Simulation summary

r2SCAN run on MnCo5Pt4 (Cmcm) finished: net magnetization = 1.50 μB/atom